Computed values

the reaction AlH2(acac)* → AlH2* + acac* on Al/Rh-terminated RhAl(110), acac: acetylacetonate; r2SCAN+rVV10//rev-vdW-DF2 (remark: the same calculation in rev-vdW-DF2 missed its lab check; the barrier may be too low, as DFT didn't follow the whole path); activation energy (Ea) relative to the adsorbed reactant state: 3.93 eV; apparent activation barrier, referenced to the gas-phase reactant: 0.23 eV
reaction Ru(tmm)(CO)3* → Ru(CH2C(CH)CH2)(CO)3* + H* on Ru(0001) precovered with 3.1 tmm per nm², 1.59 nm² cell, tmm: trimethylenemethane; r2SCAN+rVV10//rev-vdW-DF2 (remark: the same calculation in rev-vdW-DF2 missed its lab check on clean surfaces' barriers); activation energy (Ea) relative to the adsorbed reactant state: 0.75 eV; apparent activation barrier, referenced to the gas-phase reactant: 0.18 eV
elementary step CH3OH* → CH2OH* + H* on Si-terminated MoSi2(10-11) (hexagonal phase); rev-vdW-DF2 (remark: this method missed its lab check); activation energy (Ea) relative to the adsorbed reactant state: 1.38 eV; apparent activation barrier, referenced to the gas-phase reactant: 0.75 eV
IrCl(CO)2* → IrCl(CO)* + CO* on Ir(111); optB88-vdW//rev-vdW-DF2 (remark: the same calculation in rev-vdW-DF2 missed its lab check); activation energy (Ea) relative to the adsorbed reactant state: 0.41 eV
reaction C2* → 2 C* on Si-terminated IrSi(011) (axes b < a < c); RPBE//rev-vdW-DF2 (remark: a lower path, on which other bonds change too, may exist); activation energy (Ea) relative to the adsorbed reactant state: 2.39 eV
the reaction MoH(CO)* → MoH* + CO* on Mo(110); optB88-vdW//rev-vdW-DF2 (remark: the same calculation in rev-vdW-DF2 missed its lab check); activation energy (Ea) relative to the adsorbed reactant state: 0.58 eV
Al(Me-amd)(C2H5)2* → Al(Me-amd)(C2H5)* + C2H5* on the Al/Co-terminated CoAl(110) surface, Me-amd: N,N'-dimethylacetamidinate; optB88-vdW//rev-vdW-DF2 (remark: the same calculation in rev-vdW-DF2 missed its lab check); activation energy (Ea) relative to the adsorbed reactant state: 0.37 eV; apparent activation barrier, referenced to the gas-phase reactant: -1.56 eV
elementary step Ta(NH)F* → Ta(NH)* + F* on the N-terminated (10-11) surface of ε-phase TaN; r2SCAN+rVV10//rev-vdW-DF2 (remark: the same calculation in rev-vdW-DF2 missed its lab check); activation energy (Ea) relative to the adsorbed reactant state: 1.07 eV
elementary step CNC(CH3)NC* + * → CNC(CH2)NC* + H* on Rh(111); r2SCAN+rVV10//rev-vdW-DF2 (remark: the same calculation in rev-vdW-DF2 missed its lab check; the slab's lower magnetic state isn't used); activation energy (Ea) relative to the adsorbed reactant state: 1.51 eV
CNC(CH3)(O)NC* → CH3C(O)NC* + CN* on Ni(111); r2SCAN+rVV10//rev-vdW-DF2 (remark: the same calculation in rev-vdW-DF2 missed its lab check); activation energy (Ea) relative to the adsorbed reactant state: 0.02 eV
CH3CH(CH3)O_ad → CH3C(CH3)O_ad + H_ad on TiSi2(021) (C49 phase, Si termination, axes b > c > a); optB88-vdW//rev-vdW-DF2 (remark: the same calculation in rev-vdW-DF2 missed its lab check); activation energy (Ea) relative to the adsorbed reactant state: 1.61 eV
surface decomposition of CH2C(CH2)NH* to CH2C(CH2)N* + H* on the Al termination of θ-CuAl2(001); rev-vdW-DF2 (remark: this method missed its lab check; the surface itself rearranges); activation energy (Ea) relative to the adsorbed reactant state: 1.47 eV